* hydroxylated ($\bar{1}$11) surface of monoclinic HfO$_2$ with 2.3 terminal and 2.3 bridging OH groups per nm², F atom (bonded to Hf of the surface; accepting an H bond from O) of reacted SiMe3F (split into C3H9Si (on O) and F (on Hf)), coverage 0.76 × 10¹⁴ cm⁻²: r2SCAN+rVV10 (remark: other products may be lower) adsorbate–surface F–Hf bond length 2.01 Å, acceptor···H separation in the H bond accepted from O–H 1.53 Å, vertical distance above the highest heavy atom of the adsorbate-free surface 0.4 Å